r²SCAN predicts that GaP (F-43m) with Se on 6.25% of the P sites (1.5×10²¹ cm⁻³) (periodic array of neutral dopants, at the undoped r2SCAN lattice) (remark: the same calculation in HSE06 missed its lab check) has a change in optical m* on switching on spin-orbit coupling for the pristine host in the rigid-band approximation (RBA) at the same n-type carrier density of 0.0 %.
HISS gives the vacancy–fluorine complex (V_O–F_O) in alpha-aluminum oxide (net spin 0 μB at charge +1 and 1 μB at charge 0, in a metastable form at charge +1) (remark: such barriers missed their lab check, and real ones can be far lower) a Marcus electron-capture barrier, q = +1 of 0.00 eV.
DD-PBE0 on HSE06 geometries gives S on O's site next to W on Hf's site in monoclinic HfO2 in P21/c (charge -1, spin 3/2, on the O site with 3 Hf at a mean 2.08 Å, about C1 symmetry, nucleus: S with 1 W at 2.29 Å and 2 Hf at 2.40 to 2.49 Å, part of the defect, 2.29 Å from the atom with the most spin) an e²Qq/h of ³³S of -4.50 MHz and a Voronoi spin population of the atom of 0.082 electrons.
r2SCAN+rVV10 predicts that a C atom (in C5H9N2, which has no bond to the surface; bonded to H, C and N; one of 2 alike) of reacted 1,3-dimethylimidazol-2-ylidene (turned into C5H9N2 (with H from the slab, with no bond to the surface)) on a-SiO2 with 2.1 OSiMe3/nm² and 2.1 OH/nm² (coverage 0.69 per nm²) (remark: one small patch, and a learned potential made the glass; the surface is metastable, as it has a lower form; other products may be lower) has an interatomic distance between bonded C and H atoms of 1.08 Å, a bond distance R(C–C) of 1.36 Å, an interatomic distance between bonded C and N atoms of 1.38 Å and a height above the topmost non-hydrogen atom of the adsorbate-free surface of -1.1 Å.
r²SCAN predicts that an O atom (bonded to 2 In and 2 Zn; 2.42 Å from the defect) at an O vacancy with one H 2.7 Å away (charge -1; as H on metal; the missing O was bonded to 1 In, 1 Ga and 1 Zn; the metals nearest to the vacant site are In at 1.3 Å, Ga at 1.6 Å, Zn at 2.7 Å, In at 3.1 Å and Ga at 3.4 Å) in amorphous InGaZnO4 (cooled at 270 K/ps) (remark: not checked against measurements; a learned potential made the glass; metals trap two of the electrons, and in HSE06 such forms are almost never as stable as charge +1; without the cell's charged background, about 0.2 eV higher per unit of positive charge; with the core hole its sign may differ) has an initial-state contribution to the O 1s binding energy shift from the average over O atoms in the defect-free film of 0.29 eV and an initial-state contribution to the O 1s binding energy shift, referenced to the same atom with no defect present of 0.10 eV.
harmonic transition-state theory on rev-vdW-DF2 predicts that the cleavage of one N atom from adsorbed CH3N to form CH3* and N* on the Sc/Si termination of ScSi(010) (axes chosen so that c < a < b) (remark: this method missed its lab check on barriers) has a decadic logarithm of the forward rate coefficient in s⁻¹ at 200 °C of -1.3, a decadic logarithm of the forward rate coefficient in s⁻¹ at 300 °C of 1.4, a decadic logarithm of the forward rate coefficient in s⁻¹ at 400 °C of 3.2 and a lg(k_rev/s⁻¹) at 300 °C, site-normalised, unit coverages of -4.1.
HSE06 on r2SCAN+rVV10 geometries gives Janus monolayer SiGeSe2 of SnS type with Si–Se in the top sublayer and Ge–Se in the bottom sublayer (relaxed from a polar start) (remark: not checked against measurements; another form is lower than the polar one) a theoretical E_gap of 1.90 eV.
rev-vdW-DF2 gives atomic Si adsorbed on Si-terminated Mo3Si(110) precovered with 8.9 C per nm² (1.35 nm² cell) (remark: the surface itself rearranges; the layer rearranges into a higher form than its reference, and a lower one may exist; an adsorbed atom has sunk below the surface; an adsorbed state may be short-lived; may include a further rebuilding of the surface) a nearest-neighbour distance from adsorbate Si to surface Si of 2.29 Å and a shortest Si-Mo distance (adsorbate Si, surface Mo) of 2.51 Å.